First-principles data

Calculations on LaTlTeSe in R3m with r2SCAN+rVV10 yield a calculated minimum direct energy gap of 2.24 eV and a calculated band gap in the presence of spin-orbit coupling of 1.45 eV.

Calculations on the Sr-Ag-Zn compound Sr₂Ag₆Zn₃ in R3̄c with DFT-r2SCAN yield a strontium 4d density of states at the Fermi energy per eV per strontium atom of 0.62, a silver 4d density of states at the Fermi energy per eV per silver atom of 0.037 and a zinc 3d density of states at the Fermi energy per eV per zinc atom of 0.007.

With r2SCAN+rVV10, we obtain for the cesium sodium technetium chloride CsNaTcCl₆ in P3̄1c an average volume per atom of 32.7 A^3/atom.

With DFT-r2SCAN, we obtain for the Sc-Hf-Zn-Ga compound ScHfZnGa in P4mm a bare Drude plasma energy of 2.46 eV, a smallest eigenvalue of the unscreened plasma frequency tensor of 2.13 eV, a lowest plasmon frequency of 15.09 eV, a −ε_1/ε_2 at 633 nm of 0.06, a solar absorptance of an opaque sample of 43 % and a luminous transmittance T_lum for a 10 nm thin film of 18 %.

With DFT-r2SCAN, we obtain for TiCuRbSeS₂ in P2₁/m a CBM effective mass of 1.50 m_0.

With r2SCAN+U, we obtain for FeZrSbO6 in P312 an average spin moment per Fe atom including induced moments of 5 Bohr magnetons.

With r2SCAN+rVV10, we obtain for C₂H₁₈MgN₂O₁₂S₂ in P1̄ a V_zz at the N nucleus of 2.63 ×10²¹ V/m², a N quadrupolar asymmetry parameter η_Q of 0.28, a magnitude of e²qQ/h at the N site of 1.30 MHz, a highest NQR transition frequency for N of 1.06 MHz, a V_zz at the Mg nucleus of 0.39 ×10²¹ V/m² and a Mg quadrupolar asymmetry parameter η_Q of 0.99.

With DFT-r2SCAN, we obtain for Sr₃P₃O₁₀Cl in Pnma a m_h* (∥ b) of 6.6 m_0, an effective mass of holes in the c direction of 8.1 m_0 and an effective mass of holes in the a direction of 12 m_0.

With r2SCAN+rVV10, we obtain for the sodium bismuth selenide Na₈Bi₂Se in Immm a CBM effective mass of 0.09 m_0.

Calculations on the hafnium indium antimonide Hf₂InSb₃ in P4̄m2 with DFT-r2SCAN yield a DOS at the Fermi level of 0.36 per eV per atom.

Calculations on ZnC₂O₄·4H₂O in P3₁21 with r2SCAN+rVV10 yield a number of electrons in occupied 2p states per O atom of 4.9 and a normalized first moment of the occupied O 2p projected density of states about the VBM of -3.75 eV.

With DFT-r2SCAN, we obtain for the Ca-Pd-Pt compound CaPd₄Pt₂ in I4/mmm a volume-normalized absorption cross section of a small nanosphere in water (400–700 nm) of 19 μm²/μm³ and a volume-normalized absorption cross section of a small nanosphere in water (700–1350 nm) of 5.2 μm²/μm³.